| formula | space group | method | result |
|---|---|---|---|
| chalcopyrite zinc silicon arsenide | - | AMSET without the carriers' screening of phonons (r2SCAN's bands fitted to HSE06's, with spin-orbit coupling) | relative contribution of polar optical phonons to electron scattering in the pure crystal at 900 K 87 %; n-type power factor anisotropy at 900 K (AMSET, best-axis peak over worst-axis value at the same doping) 1.1; AMSET power factor at 900 K and optimal electron doping along the most favourable axis 76.1 μW/(cm K²); AMSET n-type conductivity at 900 K for n = 10¹⁹ cm⁻³ 130 S/cm; AMSET carrier mobility at an n-type doping level of 10¹⁹ cm⁻³ and T = 900 K 81 cm² V⁻¹ s⁻¹ |
| MnCoGa | P-3m1 | r2SCAN | density 7.99 g cm⁻³; energy above the convex hull of competing phases 24 meV/atom; energy of cohesion 3.83 eV per atom; N(EF) 0.51 per eV per atom |